{"formula": "KNaRhCl6", "sg": "P312, No. 149", "xc": "r²SCAN+rVV10", "Néel temperature [K]": 15, "mean-field transition temperature TMF [K]": 34, "Weiss temperature θW [K]": -4.1, "magnon bandwidth [meV]": 21, "maximum magnon velocity [km s⁻¹]": 9.2, "minimum spin-wave velocity [km s⁻¹]": 3.4}
{"formula": "Sr3CaMnO6", "sg": "R-3c, No. 167", "xc": "r²SCAN+U", "Néel temperature [K]": 7.5, "mean-field transition temperature TMF [K]": 10, "Weiss temperature θW [K]": -5.1, "magnon bandwidth [meV]": 2.2, "maximum magnon velocity [km s⁻¹]": 1.1, "minimum spin-wave velocity [km s⁻¹]": 0.63}